Calculated properties

Compound  Space group  Case  Functional  Remark  Result
WV2C  Cmcm  +3% uniaxial strain along [100]  LDA (VWN)  -  density of electronic states g(E) within roughly 0.2 eV on either side of the Fermi level 0.499 states/eV per atom
AlGaBSb3  Cm, no. 8  -  DFT (r2SCAN)  doubtful: the gap is so narrow that the bands may be inverted  directional harmonic mean hole mass ⟨1/mh*⟩⁻¹ 0.125 m_0
Ni7Co  Fm-3m, no. 225  -  MEAM (force field)  without LO-TO splitting  top zone-centre optical mode 321 cm⁻¹
RaAgSCl  P4/nmm  -  DFT (r2SCAN)  -  density 6.216 g cm⁻³; mean NN distance 2.920 Å; lattice parameter a 4.666 Å; unit cell dimension c 9.849 Å; ⟨dNN⟩ (Cl site, 8-fold coordination) 3.214 Å